Simulation summary

We ran PBEsol on HSE06 geometries on the N-Y pair (N(O)–Y(Ge)) in α-quartz GeO2 (charge +1, spin 1/2, about C1 symmetry, nucleus: Ge with 3 O at 1.73 to 1.79 Å and 1 N at 1.89 Å, part of the defect, 1.89 Å from the atom with the most spin) (remark: a lower, rearranged state exists; the isotropic part lacks core polarization) and found that its isotropic ⁷³Ge hyperfine constant is 18.3 MHz and its ⁷³Ge dipolar hyperfine constant T (A∥ = a_iso + 2T) is 0.43 MHz. We ran PBEsol on HSE06 geometries on a substitutional Mg dopant (Mg(Ge)) in diamond-cubic Ge in Fd-3m (at the measured lattice, charge -1, spin 1/2, about Cs symmetry, nucleus: Ge with 3 Ge at 2.42 Å and 1 Mg at 2.57 Å, with the most spin) (remark: not fully relaxed; probably depends on the cell's size; sensitive to the k-mesh; the isotropic part lacks core polarization) and found that its isotropic ⁷³Ge hyperfine constant is -12.1 MHz and its ⁷³Ge dipolar hyperfine constant T (A∥ = a_iso + 2T) is -7.17 MHz. We ran DD-PBE0 on HSE06 geometries on the Ge-P pair (Ge(Si)–P(Si)) in beta-Si3N4 in P63/m (charge 0, spin 1/2, about C1 symmetry, nucleus: Ge with 4 N at 1.86 to 2.02 Å, part of the defect and with the most spin) (remark: this charge is never the stable one; the isotropic part lacks core polarization) and found that its isotropic ⁷³Ge hyperfine constant is -679 MHz and its ⁷³Ge dipolar hyperfine constant T (A∥ = a_iso + 2T) is -11.9 MHz. When Sn on Ge's site next to interstitial H in zinc-blende SiGe in F-43m (an ordered alloy, charge 0, spin 1/2, about C3v symmetry, nucleus: Ge with 4 Si at 2.39 to 2.41 Å and 1 H at 2.74 Å, 3.88 Å from the atom with the most spin, mean of 3 alike) is calculated with r2SCAN on HSE06 geometries (remark: this charge is never the stable one; sensitive to the k-mesh; rough, as it's sensitive to the k-mesh; the isotropic part lacks core polarization), the isotropic ⁷³Ge hyperfine constant is -9.77 MHz and the ⁷³Ge dipolar hyperfine constant T (A∥ = a_iso + 2T) is -1.75 MHz.